Computed values

Ca₂ClF₂I (P4mm) by r2SCAN+rVV10 -> n-type DOS effective mass 0.86 m0, NC (300 K) 2e+19 cm^-3, energy separation between the two lowest conduction bands 0.00 eV, hole effective mass mp* 0.83 m0, effective hole mass for density of states calculations 4.8 m0, Nv at 300 K 2.6e+20 cm^-3
Mn₃Zn₇ (C2/m) by r²SCAN -> saturation magnetic polarisation Js 0.88 T, spin polarisation P(EF) -36 %